Simulation summary

[r²SCAN] Zr-Cu-Sn compound Zr₆CuSn₂ (space group P6̄2m, hexagonal): Zr 4d partial density of states at the Fermi level per eV per Zr atom = 1.06, Cu 3d partial density of states at the Fermi level per eV per Cu atom = 0.18, Sn 5s partial density of states at the Fermi level per eV per Sn atom = 0.008, Sn 5p partial density of states at the Fermi level per eV per Sn atom = 0.20
[r²SCAN] Cr-Fe-Rh compound CrFeRh₂ (space group I4̄m2, tetragonal): ρλ along the worst axis = 12.9 ×10⁻¹⁶ Ω m², spin polarization P of the electric current = -20 %
[r²SCAN] Au-In-Sn compound Au₃In₂Sn (space group Immm, orthorhombic): ρλ along the worst axis = 9.84 ×10⁻¹⁶ Ω m²
[r²SCAN] Sc-Ga-Sn compound Sc₈GaSn₂ (space group C2/m, monoclinic): average volume per atom = 23.2 Å³/atom
[r²SCAN] Mo-Pt-Zn compound MoPt₃Zn₂ (space group P4/mmm, tetragonal): avg. Bader charge (Mo) = 0.93 e, avg. Bader charge (Pt) = -0.72 e, avg. Bader charge (Zn) = 0.61 e
[r2SCAN+U] sodium vanadium chloride (NaV₂Cl₆) (space group C2/m, monoclinic): avg. Bader charge (Na) = 0.90 e, avg. Bader charge (V) = 1.64 e, avg. Bader charge (Cl) = -0.70 e
[r2SCAN+U] Mn₂O₃F (space group C2, monoclinic): minimum manganese–oxygen bond distance d_min = 1.85 angstrom, minimum manganese–fluorine bond distance d_min = 1.95 angstrom
[r²SCAN] Hf-Nb-Mn compound Hf₂NbMn₉ (space group R3̄m, rhombohedral): Bader volume averaged over Hf sites = 15.4 Å3, Bader volume averaged over Nb sites = 18.2 Å3, Bader volume averaged over Mn sites = 14.8 Å3
[r2SCAN+rVV10] C₁₈H₈S₆ (space group P2₁/c, monoclinic): electron DOS effective mass = 4.1 mₑ, effective density of states in the conduction band at 300 K = 2.1e+20 cm^-3, gap to the next-higher conduction band = 0.00 eV, hole effective mass = 6.9 mₑ, density of states effective mass of holes = 11 mₑ, VB effective density of states at 300 K = 8.7e+20 cm^-3
[r2SCAN+U] lead manganese oxide (PbMn₇O₁₂) (space group Im3̄, cubic): volume-normalised absorption cross-section of a small spherical particle in water over 400–700 nm = 12 μm²/μm³, volume-normalised absorption cross-section of a small spherical particle in water over 700–1350 nm = 17 μm²/μm³
[r2SCAN+rVV10] KBiGeTe₃ (space group P3m1, trigonal): calculated direct band gap with SOC = 0.69 eV
[r²SCAN] Sc-Ru-Cu-In compound ScRuCuIn (space group Pmmm, orthorhombic): unscreened Drude plasma energy = 5.21 eV, minimum unscreened plasma energy over polarizations = 4.57 eV, lowest plasmon energy = 13.50 eV, solar absorptance of an opaque sample = 45 %, T_vis of a 10 nm film = 27 %, width of the photon-energy range with hyperbolic dispersion = 0.00 eV
[r²SCAN] W-Mo compound WMo₂ (space group Fmmm, orthorhombic): avg. Bader charge (W) = -0.11 e, avg. Bader charge (Mo) = 0.05 e
[r2SCAN+rVV10] potassium thallium niobium chloride (KTlNbCl₆) (space group P3̄1c, trigonal): formation energy per atom = -1.66 eV/atom
[r²SCAN] cobalt indium selenide (Co₄InSe₈) (space group F4̄3m, cubic): minimum cobalt–selenium bond distance d_min = 2.36 angstrom, minimum indium–selenium bond distance d_min = 2.54 angstrom
[r²SCAN] cobalt aluminum boride (Co₂₁Al₂B₆) (space group Fm3̄m, cubic): bulk elastic modulus = 231 GPa